Relaxed structures from a DFT study of N2 adsorbed on Si-terminated NbSi2(10-12) precovered with 5.9 N per nm²

They can include metastable forms and reference structures, such as a clean host or a free molecule. Learned potentials proposed many of the starting structures, and made any amorphous part.

A slab (N11Nb27Si60), relaxed in rev-vdW-DF2 with the first 45 atoms held:
98
Lattice="14.3393 0 0 -4.658 10.7008 0 0 0 25" pbc="T T F"
Si 10.837 1.617 6
Si 6.56 2.243 6.037
Si -0.275 5.184 6
Si 9.787 5.81 6.037
Si 2.952 8.751 6
Si -1.325 9.377 6.037
Si 13.782 0.504 6.487
Si 2.67 4.071 6.487
Si 5.897 7.638 6.487
Nb 8.364 0.541 6.881
Si 4.105 1.081 6.863
Nb 11.592 4.108 6.881
Si 7.332 4.648 6.863
Nb 0.479 7.674 6.881
Si 10.559 8.215 6.863
Nb 0.284 2.986 7.313
Nb 3.511 6.553 7.313
Nb 6.738 10.12 7.313
Nb 1.702 0.082 7.744
Nb 4.929 3.648 7.744
Nb 8.156 7.215 7.744
Si 9.119 3.031 7.763
Si -1.993 6.598 7.763
Si 1.234 10.165 7.763
Si 12.238 1.901 8.138
Si 1.126 5.468 8.138
Si 4.353 9.035 8.138
Si 6.803 2.023 8.588
Si 2.526 2.649 8.626
Si 10.03 5.59 8.588
Si 5.753 6.216 8.626
Si -1.082 9.157 8.588
Si 8.981 9.783 8.626
Si 9.748 0.911 9.076
Si -1.364 4.478 9.076
Si 1.863 8.045 9.076
Nb 4.331 0.947 9.47
Si 0.071 1.487 9.451
Nb 7.558 4.514 9.47
Si 3.298 5.054 9.451
Nb 10.785 8.081 9.47
Si 6.525 8.621 9.451
Nb 10.589 3.393 9.901
Nb -0.523 6.96 9.901
Nb 2.704 10.526 9.901
Nb 11.977 0.47 10.288
Si 5.102 3.479 10.321
Si 8.33 7.008 10.308
Nb 4.098 7.628 10.29
Si -2.755 10.611 10.328
Nb 0.904 4.055 10.363
Si 8.225 2.29 10.72
Si 0.357 9.383 10.672
Si 11.444 5.824 10.765
Si 9.231 9.613 11.139
Si 12.82 3.016 11.231
Si 5.964 6.004 11.178
Si 1.699 6.618 11.177
Si 4.915 10.138 11.206
Si 2.785 2.447 11.259
Si 5.834 1.389 11.542
Si -2.164 8.422 11.602
Si 9.013 4.892 11.69
Nb 0.352 1.33 12.032
Nb 3.53 4.974 12.04
Nb 6.785 8.44 12
Si 10.369 1.931 12.13
Si 2.5 9.143 12.126
Si -0.733 5.469 12.174
Nb 6.623 3.8 12.482
Nb 9.693 7.418 12.485
Nb 3.346 0.176 12.696
Si 11.777 0.146 12.89
Nb 7.936 0.899 12.926
Si 3.977 7.404 12.863
Nb 0.014 8.08 12.88
Si 1.083 4.024 13.047
Nb 11.279 4.359 13.059
Si 4.329 2.842 13.232
N 1.598 0.092 13.407
N 7.984 7.398 13.468
Si -2.293 6.976 13.566
N 13.253 0.586 13.75
Si 9.838 9.896 13.673
Si 13.106 2.436 13.847
N 0.452 2.679 13.83
Si 9.059 3.44 13.778
Si 6.576 6.424 13.755
Si 1.949 6.546 13.772
N 5.402 7.938 13.764
Si 5.155 9.778 13.791
N 2.287 4.86 13.914
N 0.014 9.725 13.923
N 7.541 2.706 14.022
Si 5.632 0.434 14.19
N 4.255 1.517 14.273
N 11.638 4.748 15.189
N 11.792 4.918 16.284

A slab (N11Nb27Si60), relaxed in rev-vdW-DF2 with the first 45 atoms held:
98
Lattice="14.3393 0 0 -4.658 10.7008 0 0 0 25" pbc="T T F"
Si 10.837 1.617 6
Si 6.56 2.243 6.037
Si -0.275 5.184 6
Si 9.787 5.81 6.037
Si 2.952 8.751 6
Si -1.325 9.377 6.037
Si 13.782 0.504 6.487
Si 2.67 4.071 6.487
Si 5.897 7.638 6.487
Nb 8.364 0.541 6.881
Si 4.105 1.081 6.863
Nb 11.592 4.108 6.881
Si 7.332 4.648 6.863
Nb 0.479 7.674 6.881
Si 10.559 8.215 6.863
Nb 0.284 2.986 7.313
Nb 3.511 6.553 7.313
Nb 6.738 10.12 7.313
Nb 1.702 0.082 7.744
Nb 4.929 3.648 7.744
Nb 8.156 7.215 7.744
Si 9.119 3.031 7.763
Si -1.993 6.598 7.763
Si 1.234 10.165 7.763
Si 12.238 1.901 8.138
Si 1.126 5.468 8.138
Si 4.353 9.035 8.138
Si 6.803 2.023 8.588
Si 2.526 2.649 8.626
Si 10.03 5.59 8.588
Si 5.753 6.216 8.626
Si -1.082 9.157 8.588
Si 8.981 9.783 8.626
Si 9.748 0.911 9.076
Si -1.364 4.478 9.076
Si 1.863 8.045 9.076
Nb 4.331 0.947 9.47
Si 0.071 1.487 9.451
Nb 7.558 4.514 9.47
Si 3.298 5.054 9.451
Nb 10.785 8.081 9.47
Si 6.525 8.621 9.451
Nb 10.589 3.393 9.901
Nb -0.523 6.96 9.901
Nb 2.704 10.526 9.901
Nb 11.983 0.491 10.29
Si 5.129 3.465 10.33
Nb 0.863 4.034 10.287
Si 8.33 7.045 10.324
Si -2.776 10.571 10.309
Nb 4.132 7.619 10.357
Si 8.235 2.247 10.674
Si 11.457 5.846 10.719
Si 0.323 9.403 10.722
Si 2.777 2.479 11.154
Si 12.801 3 11.203
Si 1.697 6.57 11.219
Si 9.187 9.569 11.182
Si 4.926 10.188 11.177
Si 6.008 6.009 11.255
Si 9.067 4.955 11.536
Si 5.697 1.258 11.662
Si -2.114 8.44 11.678
Nb 0.34 1.302 12.002
Nb 3.571 4.903 12.047
Nb 6.752 8.542 12.037
Si 10.383 2.008 12.139
Si -0.749 5.517 12.137
Si 2.49 9.012 12.129
Nb 3.244 0.267 12.481
Nb 9.852 7.357 12.495
Nb 6.554 3.739 12.69
Si 11.863 0.269 12.868
Nb 7.892 0.949 12.88
Si 0.668 3.731 12.888
Nb 11.159 4.47 12.931
Nb 0.129 7.933 12.91
Si 4.308 7.604 13.037
Si 7.55 6.413 13.225
N 4.815 3.66 13.418
N 1.533 0.247 13.451
Si 0.987 10.324 13.613
Si 3.365 2.773 13.693
Si 9.8 9.977 13.747
N 13.293 0.802 13.765
Si 13.046 2.646 13.783
N 2.131 4.177 13.762
N 3.666 6.257 13.801
Si 5.169 10.113 13.774
N 7.879 2.583 13.929
Si 1.976 6.048 13.941
Si -2.025 7.082 13.9
N 5.511 8.427 13.917
N 10.809 6.275 14.002
Si 8.847 3.991 14.19
N 7.471 5.081 14.255
N 4.608 4.525 16.515
N 5.49 5.091 16.853

A slab (N11Nb27Si60), relaxed in rev-vdW-DF2 with the first 45 atoms held:
98
Lattice="14.3393 0 0 -4.658 10.7008 0 0 0 25" pbc="T T F"
Si 10.837 1.617 6
Si 6.56 2.243 6.037
Si -0.275 5.184 6
Si 9.787 5.81 6.037
Si 2.952 8.751 6
Si -1.325 9.377 6.037
Si 13.782 0.504 6.487
Si 2.67 4.071 6.487
Si 5.897 7.638 6.487
Nb 8.364 0.541 6.881
Si 4.105 1.081 6.863
Nb 11.592 4.108 6.881
Si 7.332 4.648 6.863
Nb 0.479 7.674 6.881
Si 10.559 8.215 6.863
Nb 0.284 2.986 7.313
Nb 3.511 6.553 7.313
Nb 6.738 10.12 7.313
Nb 1.702 0.082 7.744
Nb 4.929 3.648 7.744
Nb 8.156 7.215 7.744
Si 9.119 3.031 7.763
Si -1.993 6.598 7.763
Si 1.234 10.165 7.763
Si 12.238 1.901 8.138
Si 1.126 5.468 8.138
Si 4.353 9.035 8.138
Si 6.803 2.023 8.588
Si 2.526 2.649 8.626
Si 10.03 5.59 8.588
Si 5.753 6.216 8.626
Si -1.082 9.157 8.588
Si 8.981 9.783 8.626
Si 9.748 0.911 9.076
Si -1.364 4.478 9.076
Si 1.863 8.045 9.076
Nb 4.331 0.947 9.47
Si 0.071 1.487 9.451
Nb 7.558 4.514 9.47
Si 3.298 5.054 9.451
Nb 10.785 8.081 9.47
Si 6.525 8.621 9.451
Nb 10.589 3.393 9.901
Nb -0.523 6.96 9.901
Nb 2.704 10.526 9.901
Nb 11.964 0.474 10.288
Si 5.12 3.461 10.299
Nb 0.899 4.043 10.326
Nb 4.113 7.622 10.342
Si -2.772 10.585 10.333
Si 8.317 7.029 10.369
Si 8.247 2.249 10.659
Si 0.336 9.379 10.685
Si 11.442 5.851 10.751
Si 6.036 6.011 11.137
Si 12.806 3.003 11.204
Si 1.712 6.613 11.237
Si 9.19 9.563 11.156
Si 4.895 10.174 11.195
Si 2.808 2.488 11.29
Si 5.81 1.339 11.495
Si 9.078 4.938 11.605
Si -2.207 8.376 11.713
Nb 0.321 1.349 12.047
Nb 3.654 4.987 11.976
Si 10.387 1.977 12.13
Si -0.726 5.439 12.091
Nb 6.649 8.452 12.087
Si 2.49 9.104 12.128
Nb 6.602 3.795 12.471
Nb 9.754 7.41 12.626
Nb 3.233 0.202 12.673
Si 11.738 0.149 12.867
Nb 7.849 1.022 12.929
Si 1.018 3.958 12.933
Nb 11.254 4.373 12.9
Nb 0.031 8.124 12.932
Si 4.057 7.472 12.986
Si 7.557 6.164 13.193
N 1.507 0.062 13.43
N 5.012 4.242 13.523
Si 9.696 9.915 13.596
N 13.186 0.636 13.739
Si -2.09 6.684 13.67
N 0.368 2.697 13.825
Si 3.709 3.22 13.828
Si 2.076 6.344 13.827
Si 5.022 9.971 13.763
Si 13.014 2.496 13.922
N 7.824 2.76 13.877
N 2.412 4.508 13.873
N 5.315 8.249 13.866
N -0.041 9.832 13.887
Si 8.854 4.144 13.987
Si 5.457 0.629 14.187
N 4.004 1.62 14.251
N 9.637 7.254 14.846
N 9.558 7.199 15.96

A slab (N11Nb27Si60), relaxed in rev-vdW-DF2 with the first 45 atoms held:
98
Lattice="14.3393 0 0 -4.658 10.7008 0 0 0 25" pbc="T T F"
Si 10.837 1.617 6
Si 6.56 2.243 6.037
Si -0.275 5.184 6
Si 9.787 5.81 6.037
Si 2.952 8.751 6
Si -1.325 9.377 6.037
Si 13.782 0.504 6.487
Si 2.67 4.071 6.487
Si 5.897 7.638 6.487
Nb 8.364 0.541 6.881
Si 4.105 1.081 6.863
Nb 11.592 4.108 6.881
Si 7.332 4.648 6.863
Nb 0.479 7.674 6.881
Si 10.559 8.215 6.863
Nb 0.284 2.986 7.313
Nb 3.511 6.553 7.313
Nb 6.738 10.12 7.313
Nb 1.702 0.082 7.744
Nb 4.929 3.648 7.744
Nb 8.156 7.215 7.744
Si 9.119 3.031 7.763
Si -1.993 6.598 7.763
Si 1.234 10.165 7.763
Si 12.238 1.901 8.138
Si 1.126 5.468 8.138
Si 4.353 9.035 8.138
Si 6.803 2.023 8.588
Si 2.526 2.649 8.626
Si 10.03 5.59 8.588
Si 5.753 6.216 8.626
Si -1.082 9.157 8.588
Si 8.981 9.783 8.626
Si 9.748 0.911 9.076
Si -1.364 4.478 9.076
Si 1.863 8.045 9.076
Nb 4.331 0.947 9.47
Si 0.071 1.487 9.451
Nb 7.558 4.514 9.47
Si 3.298 5.054 9.451
Nb 10.785 8.081 9.47
Si 6.525 8.621 9.451
Nb 10.589 3.393 9.901
Nb -0.523 6.96 9.901
Nb 2.704 10.526 9.901
Nb 11.979 0.457 10.293
Si 5.079 3.465 10.312
Si 8.359 7.015 10.309
Nb 4.095 7.638 10.289
Si -2.76 10.599 10.337
Nb 0.901 4.053 10.363
Si 11.454 5.828 10.699
Si 0.348 9.393 10.658
Si 8.223 2.274 10.77
Si 5.96 6.039 11.143
Si 12.812 2.998 11.225
Si 1.698 6.611 11.165
Si 9.234 9.586 11.176
Si 4.92 10.153 11.202
Si 2.786 2.456 11.27
Si 5.881 1.411 11.579
Si 8.967 4.877 11.606
Si -2.162 8.41 11.644
Nb 3.529 4.979 12.031
Nb 6.813 8.437 11.982
Nb 0.334 1.331 12.063
Si -0.764 5.444 12.089
Si 2.504 9.146 12.131
Si 10.374 1.944 12.207
Nb 6.558 3.901 12.414
Nb 9.754 7.309 12.574
Nb 3.331 0.194 12.681
Si 3.998 7.401 12.848
Si 11.8 0.17 12.915
Nb 11.159 4.482 12.906
Nb 0.058 8.076 12.873
Nb 7.983 0.841 13.044
Si 1.087 4.012 13.023
Si 4.379 2.85 13.231
N 1.59 0.094 13.415
N 7.989 7.403 13.433
Si 8.822 3.434 13.584
Si 6.607 6.382 13.687
Si 1.984 6.55 13.748
Si 5.212 9.715 13.732
Si 9.836 9.901 13.747
N 13.255 0.604 13.789
N 0.433 2.694 13.819
N 5.434 7.89 13.757
N 2.28 4.859 13.894
Si -1.975 6.959 13.888
N 0.033 9.749 13.876
Si 13.082 2.482 13.983
N 10.862 6.195 14.038
Si 5.626 0.477 14.12
N 4.222 1.517 14.264
N 8.433 1.199 15.168
N 8.666 1.355 16.252

A slab (N11Nb27Si60), relaxed in rev-vdW-DF2 with the first 45 atoms held:
98
Lattice="14.3393 0 0 -4.658 10.7008 0 0 0 25" pbc="T T F"
Si 10.837 1.617 6
Si 6.56 2.243 6.037
Si -0.275 5.184 6
Si 9.787 5.81 6.037
Si 2.952 8.751 6
Si -1.325 9.377 6.037
Si 13.782 0.504 6.487
Si 2.67 4.071 6.487
Si 5.897 7.638 6.487
Nb 8.364 0.541 6.881
Si 4.105 1.081 6.863
Nb 11.592 4.108 6.881
Si 7.332 4.648 6.863
Nb 0.479 7.674 6.881
Si 10.559 8.215 6.863
Nb 0.284 2.986 7.313
Nb 3.511 6.553 7.313
Nb 6.738 10.12 7.313
Nb 1.702 0.082 7.744
Nb 4.929 3.648 7.744
Nb 8.156 7.215 7.744
Si 9.119 3.031 7.763
Si -1.993 6.598 7.763
Si 1.234 10.165 7.763
Si 12.238 1.901 8.138
Si 1.126 5.468 8.138
Si 4.353 9.035 8.138
Si 6.803 2.023 8.588
Si 2.526 2.649 8.626
Si 10.03 5.59 8.588
Si 5.753 6.216 8.626
Si -1.082 9.157 8.588
Si 8.981 9.783 8.626
Si 9.748 0.911 9.076
Si -1.364 4.478 9.076
Si 1.863 8.045 9.076
Nb 4.331 0.947 9.47
Si 0.071 1.487 9.451
Nb 7.558 4.514 9.47
Si 3.298 5.054 9.451
Nb 10.785 8.081 9.47
Si 6.525 8.621 9.451
Nb 10.589 3.393 9.901
Nb -0.523 6.96 9.901
Nb 2.704 10.526 9.901
Nb 12.009 0.478 10.333
Si 5.083 3.462 10.305
Nb 0.886 4.054 10.34
Si 8.344 7.03 10.345
Nb 4.08 7.612 10.288
Si -2.76 10.595 10.298
Si 8.222 2.264 10.7
Si 11.462 5.811 10.687
Si 0.357 9.381 10.659
Si 2.849 2.48 11.174
Si 12.827 3.043 11.235
Si 5.98 6.051 11.174
Si 1.68 6.574 11.183
Si 4.916 10.138 11.208
Si 9.26 9.615 11.302
Si -2.083 8.483 11.511
Si 5.806 1.37 11.611
Si 8.945 4.812 11.683
Nb 0.444 1.426 11.982
Si 10.387 1.899 12.119
Nb 3.53 4.914 12.121
Si -0.741 5.552 12.127
Nb 6.778 8.515 12.056
Si 2.476 9.153 12.132
Nb 6.568 3.793 12.388
Nb 3.375 0.219 12.458
Nb 9.642 7.311 12.713
Si 12.131 0.406 12.938
Nb 8.021 0.841 12.883
Nb 11.158 4.559 12.931
Si 3.798 7.347 12.876
Nb -0.036 8.158 12.935
Si 0.841 3.916 12.976
N 1.794 0.69 13.53
Si 4.41 2.593 13.461
N 7.922 7.121 13.503
Si 8.96 3.184 13.635
Si 6.377 6.434 13.644
N 4.908 4.277 13.733
Si -1.138 2.788 13.821
Si 1.778 6.397 13.772
N 5.24 7.812 13.778
N 6.811 9.847 13.83
Si -4.167 10.365 13.831
N 13.531 0.95 13.872
N 2.075 4.687 13.875
N 11.049 6.265 13.897
Si 5.112 9.681 13.922
N -0.078 9.915 13.889
Si 5.702 0.525 13.984
Si -2.44 7.764 14.176
N 10.446 8.757 14.246
N 6.054 4.846 14.307

A slab (N9Nb27Si60), relaxed in rev-vdW-DF2 with the first 45 atoms held:
96
Lattice="14.3393 0 0 -4.658 10.7008 0 0 0 25" pbc="T T F"
Si 10.837 1.617 6
Si 6.56 2.243 6.037
Si -0.275 5.184 6
Si 9.787 5.81 6.037
Si 2.952 8.751 6
Si -1.325 9.377 6.037
Si 13.782 0.504 6.487
Si 2.67 4.071 6.487
Si 5.897 7.638 6.487
Nb 8.364 0.541 6.881
Si 4.105 1.081 6.863
Nb 11.592 4.108 6.881
Si 7.332 4.648 6.863
Nb 0.479 7.674 6.881
Si 10.559 8.215 6.863
Nb 0.284 2.986 7.313
Nb 3.511 6.553 7.313
Nb 6.738 10.12 7.313
Nb 1.702 0.082 7.744
Nb 4.929 3.648 7.744
Nb 8.156 7.215 7.744
Si 9.119 3.031 7.763
Si -1.993 6.598 7.763
Si 1.234 10.165 7.763
Si 12.238 1.901 8.138
Si 1.126 5.468 8.138
Si 4.353 9.035 8.138
Si 6.803 2.023 8.588
Si 2.526 2.649 8.626
Si 10.03 5.59 8.588
Si 5.753 6.216 8.626
Si -1.082 9.157 8.588
Si 8.981 9.783 8.626
Si 9.748 0.911 9.076
Si -1.364 4.478 9.076
Si 1.863 8.045 9.076
Nb 4.331 0.947 9.47
Si 0.071 1.487 9.451
Nb 7.558 4.514 9.47
Si 3.298 5.054 9.451
Nb 10.785 8.081 9.47
Si 6.525 8.621 9.451
Nb 10.589 3.393 9.901
Nb -0.523 6.96 9.901
Nb 2.704 10.526 9.901
Nb 12.011 0.478 10.33
Si 5.071 3.45 10.334
Nb 0.887 4.053 10.339
Si 8.345 7.025 10.331
Nb 4.078 7.617 10.286
Si -2.76 10.599 10.303
Si 8.218 2.288 10.735
Si 11.454 5.813 10.69
Si 0.361 9.385 10.659
Si 2.822 2.454 11.153
Si 12.822 3.046 11.241
Si 5.94 6.018 11.161
Si 1.674 6.604 11.191
Si 4.925 10.137 11.21
Si 9.261 9.621 11.29
Si -2.07 8.479 11.5
Si 5.845 1.381 11.604
Si 8.934 4.829 11.679
Nb 0.427 1.424 11.976
Si 10.377 1.901 12.147
Nb 3.441 4.885 12.083
Si -0.73 5.538 12.128
Nb 6.78 8.469 12.061
Si 2.508 9.114 12.13
Nb 6.551 3.833 12.42
Nb 3.383 0.246 12.482
Nb 9.685 7.33 12.674
Si 12.118 0.39 12.94
Nb 8.027 0.818 12.897
Nb 11.145 4.566 12.934
Si 3.871 7.284 12.864
Nb -0.029 8.167 12.936
Si 0.837 3.904 12.984
Si 4.417 2.623 13.253
N 7.957 7.169 13.417
N 1.787 0.68 13.528
Si 8.906 3.217 13.637
Si 6.487 6.277 13.664
N 5.318 7.742 13.746
Si -1.151 2.778 13.834
Si 1.813 6.408 13.761
N 6.827 9.819 13.832
Si -4.176 10.36 13.828
N 13.521 0.941 13.871
N 2.103 4.683 13.851
N 11.073 6.271 13.897
Si 5.135 9.605 13.942
N -0.051 9.909 13.877
Si 5.65 0.591 13.995
Si -2.431 7.772 14.186
N 10.452 8.758 14.251
